PBE+D4 predicts that a nanosheet of BiSbS3 in Cm (1 monolayer) has a hole mass (harmonic mean over directions) of 1.569 m_e.

HSEsol gives the (001) face of ordered Hf0.5Ti0.5O2 in P2/c (7.7 Å thin film) an electron affinity of 3.25 eV.

r2SCAN+SOC gives the (11-20) face of Al4CuPt in R-3m (8.2 Å thin film) a work function of 4.52 eV.

r2SCAN predicts that a nanosheet of GaInAl4Te3Se3 has an ionization potential of 5.78 eV.

PBE gives ordered Sb2S1.5Te1.5 in C2/m a lowest optical phonon at the zone centre (negative if imaginary) of -26.18 cm⁻¹.

Experimentally, In2O3 (Ia-3) has an electron affinity of 4.5 eV. rev-vdW-DF2 predicts that the (110) face of indium oxide (In2O3) in C2/m (6.4 Å thin film) has an electron affinity of 5.79 eV.

PET-OMat-S (machine-learned potential) gives ReCrCa2O6 in Fm-3m a shear modulus (Hill average) of 68.71 GPa, a Young's modulus (Hill average) of 181.9 GPa, an elastic constant C11 of 294.0 GPa, an elastic constant C12 of 111.3 GPa, an elastic constant C44 of 56.72 GPa and a highest zone-centre vibration of the computed cell of 896.6 cm⁻¹.

PBEsol predicts that Sc5InN6 in C2/m has a formation energy of -1.71 eV per atom.